Compound; Symmetry; System; expt.; Functional; Remark; Result
In7As2Sb5; R3m; -; -; N12; doubtful: it includes the strain energy of another functional's geometry; formation energy per atom -0.1 eV/atom
GeSe; P4/nmm; in the unit cell of GeS; -; rVV10; -; "average nearest-neighbour interatomic distance 2.769 angstrom; average distance from the Se site to its 6 nearest neighbors 2.780 angstrom"
Sc₄CS₃; I4/mmm; -; -; PET-OMAD-S (machine-learned potential); -; lowest optical phonon frequency at Γ (imaginary shown as negative) 120.9 1/cm
LaAgMo₂O₈; I-4; biaxially strained by +3% in the (001) plane, cell otherwise fixed; -; DFT-PBEsol; without LO-TO splitting; highest optical phonon frequency at Γ 872 1/cm
SrAl2S4; I422; -; -; EV93; -; theoretical direct gap E_g,dir 4.449 eV
NaScW₂O₈; I-4; -; -; DFT-HSE06; without LO-TO splitting; highest optical phonon frequency at Γ 942 1/cm
rocksalt GaSb; -; -; GaSb (F-43m): formation enthalpy -9.9 kcal/mol (298 K); DFT (LDA); -; formation energy per atom 0.0 eV/atom
Rb2Li2PbO4; C2/m; -; -; DFT (LDA); doubtful: it includes the strain energy of another functional's geometry; formation energy per atom -1.7 eV/atom